Simulation summary

We ran PBEsol on LaY4Cu (P4/mmm) (on the lattice of LaY4Ag) and found that its (ρλ)_c is 21.44 10⁻¹⁶ Ω m². When SrIn2 (P4/nmm) is calculated with r2SCAN (remark: doubtful: two programs disagree under PBEsol), the (ρλ)_c is 289.2 10⁻¹⁶ Ω m². We ran PBEsol on Hf2TiCN (R3m) and found that its (ρλ)_c is 14.55 10⁻¹⁶ Ω m². We ran PBEsol on MoTaV2Ge2 (P4mm) and found that its (ρλ)_c is 13.55 10⁻¹⁶ Ω m². When CdGaSn₂ (P4/mmm) is calculated with PBEsol, the (ρλ)_c is 9.987 10⁻¹⁶ Ω m², the Poisson's ratio ν_H in the Hill approximation is 0.467, the aggregate compressional wave velocity V_P is 2.853 km/s, the polycrystalline transverse sound velocity is 0.706 km/s and the elastic-constant Debye temperature T_D is 84.15 K. When SrMg₂CuGa (I4mm) (on the lattice of SrMg2AuGa) is calculated with r2SCAN, the (ρλ)_c is 11.42 10⁻¹⁶ Ω m². When CaPt₃B₂ (P6/mmm) is calculated with r2SCAN, the (ρλ)_c is 7.834 10⁻¹⁶ Ω m². When Pt₃Zn (I4/mmm) (on the lattice of Ir3Zn) is calculated with r2SCAN, the (ρλ)_c is 12.59 10⁻¹⁶ Ω m². We ran r2SCAN on Rh₂ZnB₂ (I4/mmm) and found that its (ρλ)_c is 51.75 10⁻¹⁶ Ω m². We ran PBEsol on BaAu₃Si (R3m) and found that its (ρλ)_c is 16.72 10⁻¹⁶ Ω m² and its energy relative to the I4mm phase is -9.46 meV per atom. We ran r2SCAN on Y₅Te (P4/mmm) and found that its (ρλ)_c is 16.52 10⁻¹⁶ Ω m². We ran r2SCAN on CaGa₄ (I4/mmm) (on the lattice of BaGa4) and found that its (ρλ)_c is 26.67 10⁻¹⁶ Ω m². When La₂YGa (P4/mmm) (on the lattice of La2YSn) is calculated with r2SCAN, the (ρλ)_c is 19.21 10⁻¹⁶ Ω m². We ran r2SCAN on LaScRu (P4/nmm) and found that its (ρλ)_c is 26.53 10⁻¹⁶ Ω m². When lutetium nickel borocarbide (I4/mmm) is calculated with r2SCAN, the (ρλ)_c is 9.280 10⁻¹⁶ Ω m². When HfTiN (P3m1) is calculated with PBEsol, the (ρλ)_c is 8.065 10⁻¹⁶ Ω m². We ran r2SCAN on LaRuIrGa₂ (I4̄m2) and found that its (ρλ)_c is 32.76 10⁻¹⁶ Ω m². When Ru₂Al₃ (I4/mmm) is calculated with r2SCAN, the (ρλ)_c is 31.81 10⁻¹⁶ Ω m². We ran r2SCAN on Mg₂Rh (I4/mcm) and found that its (ρλ)_c is 18.05 10⁻¹⁶ Ω m². We ran r2SCAN on ZrNi4Ag (F-43m) (+2.4% biaxial strain in the (001) plane) and found that its (ρλ)_c is 11.99 10⁻¹⁶ Ω m², its energy relative to the unstrained structure is 13.33 meV per atom and its avg. in-plane stress (+ = tension) is 6.587 GPa. We ran PBEsol on Y2Ag3 (I4/mmm) (on the lattice of Sc2Ag3) and found that its (ρλ)_c is 13.43 10⁻¹⁶ Ω m². When Mo2GaC (R3m) is calculated with PBEsol (remark: doubtful), the (ρλ)_c is 20.21 10⁻¹⁶ Ω m². When Mo₂Zn (P3̄m1) (on the lattice of Mo2Al) is calculated with PBEsol, the (ρλ)_c is 15.85 10⁻¹⁶ Ω m². We ran r2SCAN on ordered Sr₀.₅Ca₀.₅RuGe (P4mm) and found that its (ρλ)_c is 154.0 10⁻¹⁶ Ω m².